According to HSE06+D3(BJ), trigonal MoS3TeZr in P3m1 has a density of states within about 0.2 eV of the Fermi level of 0.205 states/eV per atom, a spin polarisation near the Fermi level of 37.23 %, a shear modulus (Hill average) of 23.24 GPa, a Young's modulus (Hill average) of 62.17 GPa, an elastic constant C11 of 134.9 GPa and an elastic constant C12 of 101.1 GPa. At the DFT-r2SCAN level, monoclinic AlIn3P3Sb in Pm shows an energy of formation of -0.37 eV per atom. At the HSEsol level, orthorhombic IrNiRhTa in Pmmm shows a calculated band gap of 0.00 eV. At the WC level, monoclinic MoZr5 in C2/m shows a density of states within about 0.2 eV of the Fermi level of 1.332 states/eV per atom. At the HSE12 level, AlGaV2O8 in C2/m (remark: doubtful: it includes the strain energy of another functional's geometry) shows an energy of mixing from GaVO4 and AlVO4 in the Cmcm structure of -0.505 meV/atom. At the TASK level, monoclinic Cd2MgTe4Zn in Cm (biaxial ε∥ = -3%, (010) plane) shows a calculated smallest direct gap of 2.267 eV. At the DFT-HSE06 level, orthorhombic NSiTiW in Pmm2 shows a density of states within about 0.2 eV of the Fermi level of 0.243 states/eV per atom and a mean Fermi velocity of 5.371 10⁵ m/s. At the DFT-PBEsol level, rhombohedral BBr2CsMgO3Zn in R3 (remark: doubtful) shows a hole mass (harmonic mean over directions) of 2.302 m_e. According to DFT-HSE06, HfZrO in P3m1 has an elastic constant C13 of 114.6 GPa, an elastic constant C33 of 316.6 GPa, an elastic constant C44 of 120.0 GPa, a Poisson's ratio (Hill average) of 0.244, a longitudinal speed of sound in a polycrystal of 5.735 km/s and a transverse speed of sound in a polycrystal of 3.339 km/s. At the rVV10 level, rhombohedral CuO (cupric oxide) in R3m shows a density of states within about 0.2 eV of the Fermi level of 1.183 states/eV per atom. At the PET-OMat-S+D3(BJ) (machine-learned potential) level, trigonal IPTe in P3m1 shows a volume of 29.4 Å³ per atom. At the DFT-PBEsol level, tetragonal AlCu2Pt2 in I4/mmm shows a density of 13.72 g/cm³, a mean distance to the nearest neighbour of 2.535 Å, a lattice constant a of 2.846 Å, a lattice constant c of 16.27 Å and a mean distance from the Pt site to its 8 nearest neighbours of 2.625 Å. At the vdW-DF-C09 level, cubic Al7Nb in Fm-3m shows a calculated band gap of 0.00 eV. At the DFT-PBEsol level, monoclinic HgSe3Zn2 in C2 shows a lowest optical phonon at the zone centre (negative if imaginary) of 39.53 cm⁻¹. At the DFT-r2SCAN level, tetragonal Ag3Cu in P4/mmm shows an energy of formation of 0.06 eV per atom. According to DFT-r2SCAN, tetragonal AlGa6N8Y in P-42m has a volume of 12.0 Å³ per atom. At the DFT-PBEsol level, L12 TiCo3 in Pm-3m (-2.4% biaxial strain in the (111) plane) shows a net moment of 0.08 μB per atom. At the DFT-r2SCAN level, LiZnSn in F-43m shows a density of states within about 0.2 eV of the Fermi level of 0.352 states/eV per atom, a mean Fermi velocity of 11.88 10⁵ m/s, a Drude plasma energy (mean over directions) of 8.393 eV and a resistivity times mean free path, ρλ (mean over directions) of 8.525 10⁻¹⁶ Ω m². According to HSEsol, tetragonal AuHf2Mo in P4/mmm (remark: without LO-TO splitting) has a top optical phonon of 209 cm⁻¹. At the DFT-HSE06 level, monoclinic Br2ClHRb4 in P2/m (uniaxial strain ε = -1% along [001]) shows a calculated band gap of 4.49 eV. At the MACE-MPA-0+D3(BJ) (machine-learned potential) level, monoclinic BaCd2Cs2O4 in C2/m shows a lowest optical phonon at the zone centre (negative if imaginary) of 44.08 cm⁻¹. At the DFT-r2SCAN level, CaYSe2 in P4/mmm shows a resistivity at 300 K of 23.9 μΩ cm. At the evGW0@r²SCAN level, orthorhombic Li3PSe4 (lithium tetraselenophosphate) in Pmn21 (6 GPa) shows a calculated smallest direct gap of 3.609 eV. According to DFT-r2SCAN, GaAlNP in R3m has a lowest optical phonon at the zone centre (negative if imaginary) of 122.5 cm⁻¹.